Simulation summary

We ran PBEsol on hexagonal AlInP2 (space group P-6m2) and found that its average electron speed at the Fermi level is 3.696 10⁵ m/s.

When hcp Re (space group P63/mmc) (+3% biaxial strain in the (11-20) plane, other dimensions held) is calculated with LDA (remark: doubtful), the average electron speed at the Fermi level is 4.784 10⁵ m/s.